BaPtAl2 in Cmcm, (001) slab, 14.6 Å film | rMS-RPBEl | work function Φ 3.20 eV
La3RhIn3Sn2 in P-62m, (10-10) surface, 13.3 Å film | DFT (PBEsol) | work function Φ 3.21 eV
MgPdAu6 in I4/mmm, (100) surface, 8.0 Å film | DFT (r2SCAN) | work function Φ 4.69 eV
LaAg2Al2 in I4/mmm, (100) surface, 6.7 Å film | SOGGA | work function Φ 3.66 eV
Zr2PtPdGa2 in P-6m2, (11-20) slab, 6.7 Å film | DFT (r2SCAN) | work function Φ 4.55 eV
MnFeAl4 in P4/mmm, (101) slab, 11.3 Å film | WC (remark: doubtful) | work function Φ 4.16 eV
IrCu3Al6 in P3m1, (11-20) slab, 8.3 Å film | OFR2 | work function Φ 4.62 eV
Sn3Sb2Se6 in P-31m, (10-10) slab, 12.1 Å film | DFT (PBEsol) (remark: doubtful: the cell's symmetry or starting geometry may have kept it from a lower structure) | work function Φ 4.55 eV
PtCu3 in I4/mmm, (100) slab, 3.7 Å film | MVS | work function Φ 4.71 eV
HfNb2Ga2 in P4/mbm, (100) slab, 17.5 Å film | r2SCAN+SOC | work function Φ 3.95 eV
RuSn2 in I4/mcm, (100) slab, 12.7 Å film | DFT (r2SCAN) | work function Φ 4.39 eV
Ba2Ag6As5 in I4/mmm, (101) slab, 4.5 Å film | DFT (PBEsol) | work function Φ 2.91 eV
LaNiAu2 in Cmcm, (110) slab, 11.5 Å film | DFT (r2SCAN) | work function Φ 4.34 eV
Sc2Ge in P4/nmm, (001) surface, 7.4 Å film | DFT (PBEsol) | work function Φ 3.27 eV
PtPdCu2 in Fm-3m, (110) slab, 10.5 Å film | DFT-LDA (remark: doubtful) | work function Φ 5.59 eV
As2Te3, neutral As-on-Te antisite (AsTe) (6-fold site) in a sheet, 35-atom cell | DFT-LDA | work function Φ 5.15 eV
Au4Cu5Zn in C2/m, (010) surface, 5.8 Å film | DFT (r2SCAN) | work function Φ 4.75 eV
LiCrSe2, (11-20) film, about 7 Å thick ({110} on the underlying cubic axes), with K for the outermost Li | DFT (r2SCAN) | work function Φ 3.16 eV
Au2Sb in P63/mmc, (0001) slab, 12.8 Å film | rVV10 (remark: doubtful) | work function Φ 4.90 eV
CaPd2Sn in P63/mmc, (10-10) slab, 3.9 Å film | r2SCAN+D3(BJ)-ATM | work function Φ 3.37 eV
AgIn4 in I4/mmm, (110) slab, 9.3 Å film | WC | work function Φ 3.86 eV
RhPtNi2 in P4mm, (110) slab, 5.7 Å film | vdW-DF2 | work function Φ 5.09 eV
Ti2TaFe in P4/mmm, (110) slab, 12.6 Å film | BEEF-vdW | work function Φ 4.38 eV
Ti3Ru2 in P4/mmm, (101) slab, 11.9 Å film | DFT (r2SCAN) | work function Φ 3.75 eV
Sr3Al2Ge2, (010)-oriented film, about 7 Å thick | SOGGA | work function Φ 3.28 eV
PtCoGe, (010) film, about 9 Å thick (on the ordered crystal's own axes), with Ni for the outermost Co | hybrid DFT (HSE06) (remark: doubtful) | work function Φ 4.92 eV
D019 MoIr3, (0001) slab, 6.6 Å film | hybrid DFT (HSE06) | work function Φ 5.51 eV
Mg3Zn2 in Immm, (100) surface, 8.8 Å film | DFT (PBEsol) | work function Φ 4.05 eV
Sr4Mg3Ag, (110) film, about 11 Å thick (on the ordered crystal's own axes), with Ca for the outermost Sr | DFT (PBEsol) | work function Φ 2.89 eV
YAu in Cmcm, (100) slab, 5.5 Å film | DFT (r2SCAN) | work function Φ 3.41 eV
LaCoPdSb2 in P4/nmm, (110) slab, 6.8 Å film | vdW-DF2 | work function Φ 3.89 eV
Ti7Nb3, (100) film, about 13 Å thick (on the ordered crystal's own axes), with Zr for the outermost Ti | HISS | work function Φ 3.45 eV